First-principles data

With r²SCAN, we obtain for a Ga atom (bonded to 5 O; 4.00 Å from the defect) at interstitial H (charge +1; as a hydroxyl; nearest metals Zn at 2.5 Å, Ga at 2.6 Å, In at 2.6 Å, Zn at 2.9 Å and In at 3.1 Å) in InGaZnO4 (amorphous, quench rate = 270 K/ps) (remark: not checked against measurements; a learned potential made the glass; without the cell's charged background, about 0.2 eV higher per unit of positive charge; with the core hole its sign may differ) an initial-state Ga 1s binding energy relative to the average for gallium in the defect-free film of -0.19 eV and a ΔE_B(Ga 1s, initial state) with respect to the same site in the defect-free cell of 0.12 eV.